Calculated properties

1. monoclinic Ru2Sr2CP2 in C2/m, #12: DFT-r2SCAN zz component of the Sr electric-field-gradient tensor in its principal axis system 3.13 ×10²¹ V/m², electric field gradient asymmetry η at the strontium nucleus 0.28, magnitude of the Sr quadrupole coupling constant 23.1 MHz, frequency of the uppermost Sr NQR line 3.82 MHz, zz component of the Ru electric-field-gradient tensor in its principal axis system 1.87 ×10²¹ V/m², electric field gradient asymmetry η at the ruthenium nucleus 0.86
2. tetragonal Fe2Sr2OS2F2 in I4/mmm, #139: DFT-r2SCAN zz component of the Sr electric-field-gradient tensor in its principal axis system 0.97 ×10²¹ V/m², electric field gradient asymmetry η at the strontium nucleus 0.01, magnitude of the Sr quadrupole coupling constant 7.17 MHz, frequency of the uppermost Sr NQR line 1.20 MHz, zz component of the Fe electric-field-gradient tensor in its principal axis system 8.53 ×10²¹ V/m², electric field gradient asymmetry η at the iron nucleus 0.11
3. trigonal CrSrCsCl6 in P312, #149: r²SCAN+U+rVV10 zz component of the Cl electric-field-gradient tensor in its principal axis system 11.7 ×10²¹ V/m², electric field gradient asymmetry η at the chlorine nucleus 0.29, magnitude of the Cl quadrupole coupling constant 23.1 MHz, frequency of the uppermost Cl NQR line 11.7 MHz
4. monoclinic ZnSc3O in C2/m, #12: DFT-r2SCAN zz component of the O electric-field-gradient tensor in its principal axis system 3.56 ×10²¹ V/m², electric field gradient asymmetry η at the oxygen nucleus 0.23, magnitude of the O quadrupole coupling constant 2.21 MHz, frequency of the uppermost O NQR line 0.655 MHz